Calculated properties

We ran PET-OMat-S (machine-learned potential) on orthorhombic IrNiGe₂ in No. 31 and found that its volume is 15 Å³ per atom.